wurtzite ZnO with Ga on 8.33% of the cation sites and compensating vacancies on 4.17% of the cation sites, stress-free, one quasi-random Zn42Ga4O48 cell
functional: r²SCAN+rVV10
remark: not checked against measurements
cell length a: 3.226 Å
c lattice parameter: 5.172 Å